Calculated properties

Formula & Space group & System & Theory & Remark & Result \\
\hline
wurtzite AlN & P63mc & N on Al's site, charge -1, spin 1/2, about Cs symmetry, nucleus: Al with 4 N at 1.87 to 2.06 Å, 3.12 Å from the atom with the most spin, mean of 2 alike & DD-PBE0 on HSE06 geometries & - & quadrupole coupling constant C$_Q$(²⁷Al) 8.01 MHz; atomic spin population (Voronoi partitioning) 0.014 electrons \\
two-atom system of uncharged Fe and Sn in free space & - & lowest state found, head-on (180° c.m. scattering), c.m. energies & scalar-relativistic Hartree-Fock & not checked against measurements & r$_{min}$(E = 1 eV) 2.149 Å; r$_{min}$(E = 3 eV) 1.975 Å; r$_{min}$(E = 10 eV) 1.700 Å; r$_{min}$(E = 30 eV) 1.415 Å; r$_{min}$(E = 100 eV) 1.121 Å; r$_{min}$(E = 300 eV) 0.857 Å \\
4H-carborundum & - & Mo$_{Si}$ defect, polytype 4H, defect charge +2, Si position with 4-fold C coordination at 1.89-1.90 Å & DFT (r2SCAN) & such values missed their lab check; the frozen core may make Si's shifts 10 to 20% too large & initial-state Si 2p core-level binding-energy shift relative to the perfect crystal, averaged over 11 atoms 3.1 Å from the defect center 0.95 eV \\
bare Ru(0001) & - & reaction [C7H5O]* + HfCp(NMe2)3 → NMe2* + [C7H5O]Hf(C5H5)(NMe2)2* (HfCp(NMe2)3 = (cyclopentadienyl)tris(dimethylamido)hafnium) at a full inhibitor layer of benzaldehyde (bound by benzaldehyde → C7H5O* + ½ H2; 2.5 per nm²), less one molecule per cell,, 1.57 nm² cell & r²SCAN+rVV10 & an unconfirmed saddle & Bader net atomic charge of the reacting Ru at the saddle point 0.07 e; Bader net atomic charge of the reacting O at the saddle point -1.20 e; Bader net atomic charge of the reacting Hf at the saddle point 2.40 e; Bader net atomic charge of the reacting N at the saddle point -1.18 e \\
InAs:Te (F-43m, N_Te = 6.6×10²⁰ cm⁻³, 3.7% of As sites) & - & regular array of uncharged dopant atoms, r2SCAN+rVV10-optimized cell of the undoped host, spin-orbit effects omitted & LAK on r²SCAN geometries & not checked against measurements; the sampled k-points may miss some valleys & penetration of the Fermi level into the conduction band of the impurity-free host with as many electrons in a uniform positive background 1.213 eV \\
O2 adsorbed on N/Ti-terminated TiN(100) & - & - & optB88-vdW//rev-vdW-DF2 & the same calculation in rev-vdW-DF2 missed its lab check & E$_{ad}$ (negative = bound) -3.20 eV; formation energy referenced to gas-phase H$_2$O and H$_2$ 1.57 eV \\
pristine RuAl (110) facet & - & surface Ru atom (bonded to 6 Al and 4 Ru, and to N of the adsorbate; 0.2 Å above the adsorbate-free surface's top heavy atom) beside intact adsorbed N2O, coverage 1.00 × 10¹⁴ cm⁻² & RPBE ΔSCF on r²SCAN+rVV10 geometries & its lab check passed, but had no case like this; at best metastable, as a reacted form is lower & ΔBE(Ru 3d5/2) vs. the substrate peak 0.72 eV \\
diamond cubic Si & Fd-3m & Os on Si's site, in its lowest form at each charge & DFT (r2SCAN) & - & relaxation volume ΔV$_{rel}$ of the 0 charge state -1.8 Å3; dE_f/dε for biaxial strain in the (001) plane, tension positive, q = 0 13 meV/%; ∂E$_{form}$/∂ε for [110] uniaxial loading with free lateral relaxation, tensile strain positive, charge 0 6 meV/% \\
the gas-phase dissociative ionization e⁻ + SiH(OH)3 → SiH(OH)2⁺ + OH + 2 e⁻ & - & - & CCSD(T)//ωB97X-D3(BJ) & not checked against measurements & 0 K thermochemical limit for the reaction 12.66 eV \\
the aqueous cleavage of the Ge-Ge bond of GeH(GeH3)F-GeH3 (a cluster model of germanium) by F⁻ & - & 3 further explicit waters, etchant at 1 mol/L, associative path & ωB97M-V/C-PCM//B3LYP-D4 & this method missed its lab check; the change with temperature is unreliable; ωB97M-V's barriers for Ge and SiGe are far above those from measured etch rates & log10(k$_{Eyring}$/s⁻¹) per bond at 80 °C with 1 mol/L etchant -5.1 \\
oxygen vacancy (V_O) close to the interface between amorphous Al$_2$O$_3$ and amorphous InGaZnO$_4$ & - & site with 2 Al and 1 In neighbors in amorphous Al$_2$O$_3$, 2.0 Å away from interface 1 & hybrid DFT (HSE06) & one site in one model; one charge is only metastable; a lower structure may be missing; this method missed its lab check; includes rebonding & mass-weighted structural difference between the equilibrium geometries in charge states +2 and 0 21.3 amu^½ Å \\
amorphous SiO$_2$ surface bearing 4.1 OH groups per nm² & - & reaction O-H* + Hf(MeCp)2Me2 → O-Hf(MeCp)2Me* + CH4 (Hf(MeCp)2Me2 = dimethylbis(methylcyclopentadienyl)hafnium) at a full inhibitor layer of bis(dimethylamino)dimethylsilane (bound by SiMe2(NMe2)2 + H* → SiC4H12N* + C2H7N; 2.1 per nm²), lateral cell area 1.45 nm², under 10 Pa of gas & transition-state theory on HSE06-D3(BJ)//r²SCAN+rVV10 & not checked against measurements; one patch of a glass that a learned potential made; the slab has a lower form; with estimated vibrations & lg(r$_{net}$ / s⁻¹) per site, competing pathways excluded, T = 150 °C -13.5; lg(r$_{net}$ / s⁻¹) per site, competing pathways excluded, T = 250 °C -11.5; lg(r$_{net}$ / s⁻¹) per site, competing pathways excluded, T = 350 °C -10.2 \\
InGaZnO4 (R3m) with Sr on 25% of the Zn sites (3.1×10²¹ cm⁻³) & - & crystal with Ga and Zn in separate layers, periodic array of neutral dopants, at the undoped r2SCAN lattice, no spin-orbit coupling & HSE06 on r²SCAN geometries & not checked against measurements & doping-induced shift of the lowest sublevel of the split valence band edge -0.455 eV; spectral weight w of the lowest-lying state split from the VB edge 8 %; doping shift ΔE$_v$ of the second-lowest-energy component of the split VB edge -0.235 eV; VBM spectral weight (second split component from the bottom) 65 % \\
reaction Rh(acac)(CO)2* → Rh(CO)2* + acac* on Rh(111) precovered with 10.2 H per nm² & - & 1.57 nm² cell, acac: acetylacetonate & rev-vdW-DF2 & this method missed its lab check on clean surfaces' barriers; the barrier may be too high, as the path starts above the reactants' lowest state & activation energy from the adsorbed reactant 1.37 eV; apparent activation barrier, referenced to the gas-phase reactant -1.54 eV; TS energy shift, covered minus clean surface, gas-referenced 0.77 eV \\
Al vacancy complexed with substitutional O on the N site at the 180° (10$\bar{1}$0) domain wall in wurtzite AlN & - & zigzag inversion domain boundary IDB*, charge state -2, defect at fractional coordinates (0.333, 0.667, 0) and (0.333, 0.667, -0.5) of the non-polar parent cell, one defect per 93 Å² of wall & LDA on r²SCAN+rVV10 geometries & not checked against measurements; the defect partly reverses its neighbours; uncorrected for its images' field, which can attract the wall & defect-to-DW binding energy (positive means attraction) 0.136 eV; absolute difference in defect energy between the two domains 0.860 eV \\
oxidation of the Si–Sn bond in the SiGeSn cluster model SiF$_3$-SnH$_3$ by HO$_2$⁻ in water & - & stepwise oxidation mechanism, 3 additional explicit waters, etchant concentration 1 mol/L & LC-ωPBE-D3(BJ)/SMD//B3LYP-D4 & this method missed its lab check; no saddle was found, so a constrained structure stands in for it; in ωB97M-V/SMD it lies below a neighboring minimum, so is no barrier from that side & free energy of the Si–O bond-forming transition state TS3 relative to the isolated reactants at 25 °C -31.5 kJ/mol \\